At the ωB97M-V/SMD//B3LYP-D4 level, the Ge–N bond-breaking step in wet etching of surface-oxidized germanium nitride by aqueous HF with H₃O⁺ (Ge(OH)₃-NHGe(OH)₃ cluster) (associative route in 1 M pre-associated etchant with 3 extra explicit solvent waters) (remark: this method missed its lab check) shows an electronic energy of the reactant complex relative to the separated reactants of -70.3 kJ/mol, an electronic energy of the first transition state relative to the separated reactants (Ge-F forms) of -68.6 kJ/mol, an electronic energy of the intermediate relative to the separated reactants (adduct) of -125.1 kJ/mol, an electronic energy of the second transition state relative to the separated reactants (Ge-N breaks) of -84.0 kJ/mol and an electronic energy of the product complex relative to the separated reactants of -134.4 kJ/mol. At the r2SCAN+rVV10 level, initially clean Ni(110) after adsorption of 23.6 H atoms per nm² (periodic surface cell, 0.68 nm² in area) (remark: its electronic state is in doubt; this method missed its lab check on level shifts) shows a work function of 5.66 eV and a change in work function from the unmodified surface of 1.35 eV.